r2SCAN gives Ca6Zn5Al [Cmmm] a main component V<sub>zz</sub> of the EFG tensor at Al of -0.25 ×10²¹ V/m², an EFG asymmetry parameter η at the Al site of 0.58, an Al quadrupolar coupling constant C<sub>Q</sub> (absolute value) of 0.879 MHz and an Al NQR frequency ν<sub>NQR</sub> (highest line) of 0.249 MHz.
r2SCAN+rVV10 predicts that anti-Ruddlesden–Popper Ca<sub>4</sub>Bi<sub>2</sub>O has a ΔE<sub>f</sub> of -1.76 eV per atom.
r2SCAN predicts that Ba<sub>2</sub>Ca<sub>3</sub>Rh<sub>2</sub> [C2/m, No. 12] has a Ba-5d N(E<sub>F</sub>) per eV per Ba atom of 0.64, a Ca-3d N(E<sub>F</sub>) per eV per Ca atom of 0.31 and a Rh-4d N(E<sub>F</sub>) per eV per Rh atom of 0.23.
r2SCAN predicts that Sc<sub>6</sub>SnGe<sub>2</sub>Te<sub>3</sub> [C2/m, No. 12] has a main component V<sub>zz</sub> of the EFG tensor at Sn of 3.42 ×10²¹ V/m², an EFG asymmetry parameter η at the Sn site of 0.77, a main component V<sub>zz</sub> of the EFG tensor at Ge of 0.37 ×10²¹ V/m², an EFG asymmetry parameter η at the Ge site of 0.43, a Ge quadrupolar coupling constant C<sub>Q</sub> (absolute value) of 1.76 MHz and a Ge NQR frequency ν<sub>NQR</sub> (highest line) of 0.289 MHz.
r2SCAN predicts that MoMnNi<sub>6</sub> [P4/mmm, No. 123] has a DOS at the Fermi level of 0.36 per eV per atom.
r2SCAN gives ScCoSi2 [Immm] a ⟨ε<sub>2</sub>^inter⟩ (800–2500 nm) of 27.
r2SCAN gives Ba4Cd3Tl [I4/mmm] a ⟨V<sub>Bader</sub>⟩(Ba) of 32.1 Å^3, a ⟨V<sub>Bader</sub>⟩(Cd) of 43.1 Å^3 and a ⟨V<sub>Bader</sub>⟩(Tl) of 47.4 Å^3.
r2SCAN+rVV10 gives KYCuBr5 [C2/c] a minimum Cu–Br interatomic distance of 2.43 angstrom, a minimum Y–Br interatomic distance of 2.78 angstrom and a minimum K–Br interatomic distance of 3.20 angstrom.
r2SCAN+rVV10 predicts that C<sub>14</sub>H<sub>12</sub>O<sub>6</sub>S<sub>3</sub> [C2/c, No. 15] has an occupation n_2p per C atom of 2.6, a band center ε_2p − E<sub>VBM</sub> of occupied C states of -5.26 eV, an occupation n_1s per H atom of 0.7, a band center ε_1s − E<sub>VBM</sub> of occupied H states of -5.39 eV, an occupation n_2p per O atom of 4.5 and a band center ε_2p − E<sub>VBM</sub> of occupied O states of -4.08 eV.
r2SCAN predicts that tantalum pentoxide (Ta<sub>2</sub>O<sub>5</sub>) [Pmmn, No. 59] has an elastic constant C<sub>44</sub> of 61.8 GPa, an elastic constant C<sub>55</sub> of 65.6 GPa and an elastic constant C<sub>66</sub> of 17.8 GPa.
r2SCAN predicts that ScRu<sub>6</sub>P<sub>4</sub> [P-6m2, No. 187] has an imaginary part of the interband dielectric function at 3 eV of 17 and an imaginary part of the interband dielectric function at 5 eV of 13.
r2SCAN predicts that V<sub>12</sub>Ga<sub>3</sub>Ge [Pmmm, No. 47] has a main component V<sub>zz</sub> of the EFG tensor at Ge of 0.77 ×10²¹ V/m², an EFG asymmetry parameter η at the Ge site of 0.86, a Ge quadrupolar coupling constant C<sub>Q</sub> (absolute value) of 3.65 MHz and a Ge NQR frequency ν<sub>NQR</sub> (highest line) of 0.570 MHz.
HSE06 predicts that Li2PuN2 [#164] has a computed energy band gap of 0.64 eV.
r2SCAN+rVV10 predicts that C14H15ClCuN2O7 [P-1] has an occupation n_2p per N atom of 3.6, a band center ε_2p − E<sub>VBM</sub> of occupied N states of -5.21 eV, an occupation n_1s per H atom of 0.6, a band center ε_1s − E<sub>VBM</sub> of occupied H states of -6.17 eV, an occupation n_3d per Cu atom of 9.3 and a band center ε_3d − E<sub>VBM</sub> of occupied Cu states of -1.97 eV.
r2SCAN predicts that Ti<sub>4</sub>Co<sub>5</sub>In [P4/mmm, No. 123] has an imaginary part of the interband dielectric function at 3 eV of 27 and an imaginary part of the interband dielectric function at 5 eV of 10.
HSE06 predicts that C<sub>3</sub>H<sub>10</sub>I<sub>3</sub>NO<sub>3</sub>Pb [C2, No. 5] has a computed direct gap E<sub>g</sub>^dir of 2.88 eV, a computed band gap with SOC of 2.26 eV and a computed spin-orbit-corrected direct band-gap energy of 2.32 eV.